Compound  Functional  Remark  ΔEel for the reaction [eV]  Reaction free energy ΔG(T = 200 °C, pi = 1 bar for each gas) [eV]  Reaction free energy ΔG(T = 300 °C, pi = 1 bar for each gas) [eV]  Reaction free energy ΔG(T = 400 °C, pi = 1 bar for each gas) [eV]
reaction WOCl4(g) + 2/3 CH3CH2OH(g) → W(s) + 1/3 CO2(g) + CO(g) + 4 HCl(g)  RPBE//rev-vdW-DF2  this method missed its lab check, putting depositions too far uphill  3.32  0.50  0.00  -0.50